Calculated properties

Crystal  Symmetry  Case  Theory  Result
RuCoCuAl3  Amm2  -2.4% uniaxial strain along [100]  DFT-PBE  net spin moment 0.05 Bohr magnetons per atom
trigonal ordered WS1.75Se0.25  P3m1  -  PBE+D3(BJ)  cell parameter a 3.169 Å; unit cell dimension c 24.43 Å; calculated density 8.121 g/cm³; mean nearest-neighbor separation 2.419 Å; shortest center-to-vertex distance in the S coordination polyhedron 2.403 Å; longest S–X distance (X = first-shell neighbor) 2.411 Å